DFT results

Crystal; System; Method; Remark; Result
an O vacancy near the interface of amorphous ZrO2 on amorphous SiO2; 0.6 Å into the amorphous ZrO2 from interface 2, at a site bonded to 1 Si + 2 Zr; hybrid DFT (HSE06); "one site in one model; a metastable level; a nearby site is lower; a lower state of another sort isn't counted; includes a wider rearrangement of the stack; this method missed its lab check"; "(+1/0) charge transition level above the VBM of amorphous ZrO2 2.57 eV; (+1/0) charge transition level below the CBM of amorphous ZrO2 2.49 eV; (+1/0) charge transition level above the VBM of amorphous SiO2 3.04 eV; (+1/0) charge transition level below the CBM of amorphous SiO2 4.43 eV"
O_i near the a-ZrO2/a-Al2O3 interface; 5.1 Å deep in the amorphous Al2O3 measured from interface #2, number of bonds: 2 to O for charge +2 e, 3 to Al for charge -2 e; hybrid DFT (HSE06); "one site in one model; a metastable level; the defect moves or rebonds away from this site; its depth differs with its charge; this method missed its lab check"; "(+1/0) charge transition level above the VBM of amorphous ZrO2 1.01 eV; (+1/0) charge transition level below the CBM of amorphous ZrO2 4.06 eV; (+1/0) charge transition level above the VBM of amorphous Al2O3 0.70 eV; (+1/0) charge transition level below the CBM of amorphous Al2O3 4.73 eV"